Calculated properties

FeSe2 in I-42d by the RPA on formation and cohesion (on r2SCAN's orbitals) => cohesive energy by the RPA 3.00 eV per atom, formation energy by the RPA -0.01 eV per atom [lab value: FeSe2 (Pnnm): formation enthalpy = -108.7 kJ/mol (298 K)]
Mg2VSe4F in P63/mmc by r2SCAN+rVV10 => largest atomic moment 1.23 μB, magnetisation 0.00 T, size of the spin polarisation at Fermi level 0.00 %, lead of parallel spins over the best other order -4 meV per magnetic atom
BeAlAsTe in Pmn2_1 by r2SCAN+rVV10 => volume 22.6 Å³ per atom
La3Nb2Ge2 in Pmma by DFT-r2SCAN => density 6.78 g/cm³, energy above competing phases 173 meV/atom, cohesive energy 5.11 eV/atom, states at Fermi level 0.45 per eV per atom